First-principles data

When Sc3SnS6 (R-3) is calculated with r²SCAN, the energy of formation is -1.66 eV per atom.

When mullite-type Bi$_{2}$Fe$_{2}$Ga$_{2}$O$_{9}$ is calculated with r2SCAN+U, the nearest neighbours (Ga–O) is 1.80 Å, the nearest neighbours (Fe–O) is 1.97 Å and the nearest neighbours (Bi–O) is 2.14 Å.

When BaAl$_{2}$ (Imma, #74) is calculated with r²SCAN, the quadrupole coupling size (Al) is 1.18 MHz and the highest NQR line (Al) is 0.353 MHz.

We ran r2SCAN+U+rVV10 on Tl2MoOF5 (I4mm) and found that its mean electron mass is 4.00 electron masses.

When Ti5Fe4Co (P4/mmm) is calculated with r²SCAN, the interband ε2 (0.5 eV) is 39, the interband ε2 (0.75 eV) is 27, the interband ε2 (1 eV) is 20, the interband ε2 (1.25 eV) is 21, the interband ε2 (1.5 eV) is 24 and the interband ε2 (2 eV) is 29.

When Ca$_{2}$NiPtO$_{6}$ (C2/m, #12) is calculated with r2SCAN+U, the bulk modulus is 141 GPa.

We ran r2SCAN+U on PbCuVO$_{4}$(OH) (Pnma, #62) and found that its computed band gap is 2.19 eV.

When ScTc$_{2}$Be$_{9}$ (P6$_{3}$/mmc, #194) is calculated with r²SCAN, the nearest neighbours (Be–Be) is 2.15 Å, the nearest neighbours (Tc–Be) is 2.49 Å and the nearest neighbours (Sc–Be) is 2.54 Å.